| Formula | Case | Theory | Remark | Impurity–vacancy binding energy with a neighboring V_Ni (positive values mean attraction) [eV] |
|---|---|---|---|---|
| La_Ni substitutional defect in amorphous Ni50Zr50 | mean over sites | r2SCAN meta-GGA | not checked against measurements; a learned potential made the glass; some hops differ from the host atom's; only 2 sites gave a value; sites were chosen for an easy hop of the host's atom | 0.99 |